Computed values

At the HSE level, the (11-20) surface of MnFe2Ni (space group R-3m) (3.6 Å film) (remark: doubtful) shows a WF of 3.7 eV.
At the mBEEF level, Al2Co3Mo (space group P4/mmm) shows an electronic density of states near the Fermi level (within about 0.4 eV) of 0.476 states/eV per atom.
At the GGA-PBEsol level, the (10-10) surface of TiNb2Ru3 (space group P-3m1) (7.6 Å film) shows an electronic density of states near the Fermi level (within about 0.2 eV) of 0.846 states/eV per atom.
At the HISS level, the (001) surface of Ti3Zn2N (space group P4132) (10.1 Å film) shows a WF of 3.7 eV.
At the GGA-PBEsol level, BSi2P (space group I-42d) shows a bulk modulus K of 124 GPa.
At the SOGGA11 level, HfPt4In (space group P21/m) shows an electronic density of states near the Fermi level (within about 0.4 eV) of 0.359 states/eV per atom.
At the GGA-PBEsol level, BiIn2NiPd (space group P3m1) shows a bulk modulus K of 91 GPa.
At the r²SCAN level, Al4N2PAs (space group P3m1) shows an electronic density of states near the Fermi level (within about 0.4 eV) of 0.033 states/eV per atom.